Calculated properties

Calculations on trigonal MoO$_{6}$V$_{2}$ in P$\bar{3}$1m (+3.6% biaxial strain in the (0001) plane) with r²SCAN yield an electronic density of states near the Fermi level (within about 0.2 eV) of 0.336 states/eV per atom, a spin polarization near the Fermi level of 100 %, a maximum local spin moment of 1.516 μ_B, an energy relative to the unstrained structure of 28.49 meV/atom and an avg. in-plane stress (+ = tension) of 12.59 GPa. With HSE06, we obtain for hexagonal AlYZn in P6$_{3}$/mmc (-3.6% biaxial strain in the (0001) plane) (remark: doubtful: the average over energy may be far from the value at the Fermi level itself, and can even change the other way) an electronic density of states near the Fermi level (within about 0.2 eV) of 0.413 states/eV per atom. With v2-sregTM, we obtain for orthorhombic AlBiGaN in Pmn2$_{1}$ (+3.6% biaxial strain in the (010) plane) an electronic density of states near the Fermi level (within about 0.2 eV) of 0.310 states/eV per atom. With LDA, we obtain for NaBi2 in Fd-3m (remark: doubtful: the k-mesh, or the interpolation on it, may be too coarse) an electronic density of states near the Fermi level (within about 0.2 eV) of 0.313 states/eV per atom.